Simulation summary

When an ordered monolayer of the carboxylic acid C13H23F3O2 (R-COOH → RCOO* + ½ H2, R = 12,12,12-trifluorododecyl) on bare W(110) (4.04 molecules per nm², 2 per cell) is calculated with BEEF-vdW on rev-vdW-DF2 geometries (remark: not checked against measurements; a carboxylate has bent over, and binds through its carbon too), the SAM formation energy per molecule vs the unfunctionalized surface and gas-phase precursor (negative if exothermic) is -2.58 eV.

When F<sub>Se</sub> in rhombohedral bismuth selenide (R-3m, no. 166) (on the 6c site with 3 Bi neighbours at a mean 2.85 Å) is calculated with HSE06 hybrid DFT, the F–Bi nearest-neighbour bond length for charge +1 is 2.51 Å and the Δr(F) from the lattice site, q = +1 is 0.89 Å.

When migration of the H atom from a deeper site toward the Sc-terminated (010) surface of ScSi (axes c < a < b, the most weakly bound atom of an adsorbed layer of 10.3 H atoms/nm² (6 per cell), with the others left on the surface, from its most stable site 2.15 to 4.3 Å deep to that up to 2.15 Å deep) is calculated with BEEF-vdW on rescaled rev-vdW-DF2 geometries (remark: not checked against measurements), the overall energy barrier without zero-point correction is 0.85 eV.

We ran RPBE ΔSCF on r²SCAN+rVV10 geometries on an N atom (in C8H20N2Si; bonded to 2 C and Si, and to Ru of the surface) of reacted SiH2(NEt2)2 (split into C8H20N2Si (on O and Ru) and 2 × H (on Ru)) on Ru(0001), with a quarter layer of O in hcp hollows (2×2) (coverage 0.57 per nm²) (remark: its lab check passed, but had no case like this; other products may be lower) and found that its N 1s core-level binding energy (CLBE, Fermi-level reference, aligned to one measured peak) is 398.55 eV.

We ran HISS on Tc<sub>Al</sub> in corundum (alumina) (net spin 1 μB at charge +3 and 2 μB at charge +2) (remark: such barriers missed their lab check, and real ones can be far lower) and found that its ΔE<sub>b</sub> for hole capture, q = +2 (classical, from potential energy curves along the configuration coordinate) is 0.11 eV and its non-radiative hole-capture barrier by Marcus theory, starting from charge state +2 is 0.11 eV.

We ran r²SCAN+rVV10 on the etch step (*CH2)SiF3 + H2O(g) → *CH3 + SiF3(OH)(g) (H2O breaking the last Si-C back bond) on α-cristobalite SiO2(101) with 4.9 single silanols per nm² (1.63 nm² cell) and found that its slab HOMO energy vs. vacuum after reaction, with any gas-phase product removed is -7.81 eV, its slab LUMO energy vs. vacuum after reaction, with any gas-phase product removed is -1.25 eV and its shift in the out-of-plane dipole per cell relative to the pre-step surface (positive toward vacuum, after reaction and loss of any volatile product) is 0.38 e Å.

When inward diffusion of B at the ferromagnetic Ni(100) surface (1.8 B atoms/nm², from its most stable site on the surface to that up to 2.15 Å deep) is calculated with r²SCAN+rVV10 on rescaled rev-vdW-DF2 geometries (remark: not checked against measurements), the overall energy barrier without zero-point correction is 1.01 eV.

When an F atom (in F4Mo; bonded to Mo, and to Hf of the surface) of reacted MoF6 (split into F4Mo (on Hf and O) and 2 × F (on Hf)) on bare monoclinic HfO2(001) (coverage 0.95 per nm²) is calculated with r²SCAN+rVV10 (remark: the surface is metastable, as it has a lower form; other products may be lower), the fluorine–molybdenum bond length is 1.99 Å, the distance from adsorbate F to the bonded surface Hf atom is 2.19 Å and the height above the topmost non-hydrogen atom of the adsorbate-free surface is 1.0 Å.

When an In atom (bonded to 4 O and 1 H; to 6 O without the defect; 1.86 Å from the defect) at interstitial H (charge -1; as H on metal; nearest metals Zn at 1.6 Å, In at 1.9 Å, In at 3.0 Å, In at 3.4 Å and In at 3.5 Å) in amorphous In-Ga-Zn oxide (In:Ga:Zn = 3:1:1) is calculated with HSE06 on r²SCAN geometries (remark: such values missed their lab check, which had only other elements; a learned potential made the glass; usually not the lowest form at this charge), the C_Q (e²qQ/h) of ¹¹⁵In is 287 MHz.

When the prereaction complex for gas-phase formation of Nb(CH<sub>3</sub>O)<sub>2</sub>F<sub>3</sub> and HF from Nb(CH<sub>3</sub>O)F<sub>4</sub> and CH<sub>3</sub>OH by protonolysis (singlet) is calculated with ωB97X-D3(BJ), the ΔS(298 K, 1 bar) relative to separated reactants is -153.7 J/(mol K) and the Hirshfeld partial charge summed over the first reactant's atoms is -0.21 e.

We ran HSE06 hybrid DFT on interstitial O in amorphous In-Ga-Zn oxide (In:Ga:Zn = 10:1:1) (mean over sites, Fermi level at the conduction band minimum, against ½O2) (remark: a learned potential made the glass; not checked against measurements, and a related check on crystals missed) and found that its formation energy in charge state -2 is -0.26 eV.

When an O atom (bonded to 2 Ga and 1 Zn; 3.35 Å from the defect) at an O vacancy (charge +2; the missing O was bonded to 2 Ga and 1 Zn; nearest metals Zn at 2.2 Å, Ga at 2.4 Å, Ga at 2.9 Å, Zn at 3.3 Å and Ga at 3.3 Å) in non-crystalline Ga-Zn oxide of metal composition Ga:Zn = 5:1 is calculated with LAK on r²SCAN geometries (remark: such values missed their lab check; a learned potential made the glass; includes a lasting rearrangement of the glass), the ¹⁷O C_Q is 5.17 MHz.

We ran r2SCAN meta-GGA on the (N<sub>O</sub>–N<sub>O</sub>) defect complex in cassiterite (tin dioxide) (charge +2, C1 symmetry, local vibrational mode: the only one, mainly a stretch of N-N) (remark: its lab check passed, but had no case like this) and found that its ω<sub>harm</sub> is 1324 1/cm and its harmonic LVM frequency (defect nitrogen pair as ¹⁵N¹⁵N instead of ¹⁴N¹⁴N) is 1280 1/cm.

We ran PBEsol on r²SCAN geometries on Na on Hf's site in HfB2 (P6/mmm) (remark: not checked against measurements; may not be converged with the cell's size) and found that its solution energy of Na relative to bulk Na and bulk Hf is 4.31 eV.

We ran optB88-vdW on rev-vdW-DF2 geometries on an ordered monolayer of the thiol C6H5F9S (R-SH → RS* + ½ H2, R = 1H,1H,2H,2H-perfluorohexyl) on bare Al(111) substrate (2.42 molecules per nm², 1 per cell) (remark: not checked against measurements; a thicker slab binds a little more weakly) and found that its SAM formation energy per molecule vs the unfunctionalized surface and gas-phase precursor (negative if exothermic) is -1.78 eV.

We ran rev-vdW-DF2 on a bilayer of WSiGeN4 (N-Si-N-W-N-Ge-N from the bottom) on WSiGeN4 (N-Ge-N-W-N-Si-N from the bottom) sliding from AbBcBbA BcCaCcB to AbBcBbA CaAbAaC stacking (sites lettered from the bottom, anions in capitals) (remark: not checked against measurements; this method probably binds layers somewhat too strongly) and found that its binding energy between the layers is 23.58 meV/Å², its interlayer slip barrier is 13.34 meV per unit cell and its areal sliding energy barrier is 1.760 meV/Å².

When cleavage through a sheet of Cu on Ta sites in the (10-10) plane of tantalum nitride (P-6m2, no. 187) (WC-type structure, 2.95 Cu per nm² or 1 per 4 primitive cells of the plane, neutral cell, cut between atomic planes 1.70 Å apart, with N outermost on one side and Ta on the other) is calculated with r2SCAN meta-GGA (remark: r2SCAN probably overstates the clean faces' magnetism), the decohesion stress at 0.25 Å opening without atomic relaxation is 36.7 GPa, the decohesion stress at 0.45 Å opening without atomic relaxation is 43.8 GPa, the decohesion stress at 0.65 Å opening without atomic relaxation is 41.8 GPa, the decohesion stress at 0.9 Å opening without atomic relaxation is 34.0 GPa, the decohesion stress at 1.4 Å opening without atomic relaxation is 10.5 GPa and the decohesion stress at 2.2 Å opening without atomic relaxation is 2.80 GPa.

When gaseous Mg4(OiPr)4(Me)4 in the saturated vapor over solid Mg4(OiPr)4(Me)4 (molecular crystal, space group P2/c, 2 formula units per primitive cell) is calculated with r²SCAN+rVV10//rev-vdW-DF2 (remark: the same calculation in rev-vdW-DF2 missed its lab check on differences between like compounds; melting and decomposition are ignored), the mol. frac. at temp. where VP is 1 Torr is 1.

We ran r²SCAN on HSE06 geometries on the (Sn<sub>In</sub>–Zn<sub>In</sub>) defect complex in bixbyite indium oxide (Ia-3, no. 206) (charge +1, spin 1/2, on the In site with 6 O at a mean 2.19 Å and the In site with 6 O at a mean 2.19 Å, about C1 symmetry, nucleus: Zn with 4 O at 2.01 to 2.15 Å, part of the defect, 2.63 Å from the atom with the most spin) (remark: a lower, rearranged state exists) and found that its N↑ − N↓ in the atom's Voronoi cell is 0.010 electrons.

When an F atom (bonded to Si; one of 2 alike) of intact adsorbed SiF4 on clean (101)-oriented anatase-type TiO<sub>2</sub> surface (coverage 0.86 per nm²) is calculated with r²SCAN+rVV10 (remark: at best metastable, as a reacted form is lower), the fluorine–silicon bond length is 1.57 Å and the height above the topmost non-hydrogen atom of the adsorbate-free surface is 2.3 Å.

We ran ωB97X-D3(BJ) on the pre-reaction complex of the gas-phase protolysis WBr5 + CH3OH → W(CH3O)Br4 + HBr (doublet state) and found that its H-Br bond distance (bond that forms during the reaction) is 2.59 Å and its Mayer bond index of the H-Br bond that the reaction creates is 0.02.

We ran r²SCAN molecular dynamics on the recoil ejection of MoCl from the surface of ML MoS<sub>2</sub>:Cl (Cl in place of S, 2.9 per nm²) (kick along the outward normal to the group MoCl as a whole with ligands that it shared with its neighbours, which has 4 Mo-S, 1 Mo-Cl and 2 Cl-Mo bonds to the surface and whose Mo lies 1.90 Å below the highest atom, 1.40 nm² cell at 0 K) (remark: not checked against measurements; it probably has to squeeze past another atom; the threshold for a recoil of one of its atoms alone could be quite different) and found that its E<sub>th</sub> for ejection of Mo as MoClS is 14.4 eV.

When the removal of one surface atom as GeH2(g) on Ge(110)-H surface with 8.8 nm⁻² of additional adsorbed H on top of one H per top Ge atom (1.36 nm² cell) is calculated with RPBE//r²SCAN+rVV10 (remark: not checked against measurements; a rebuilt layer, which a real surface needn't reach; an upper bound), the removal energy at the easiest site found, with any ligands taken from the surface is 1.60 eV.

When a Si dangling bond (backed by three Si, a centre of the Pb family) near the interface of SiO<sub>2</sub> on Si<sub>0.75</sub>Ge<sub>0.25</sub>(110) strained to the silicon lattice (0.9 Å into the Si0.75Ge0.25 from interface 1, total charge 0, reaction: Si• + HF → Si-F + H) is calculated with HSE06 hybrid DFT (remark: one path at one site in one model; not checked against measurements), the reaction energy from isolated reactants to isolated products is 0.33 eV.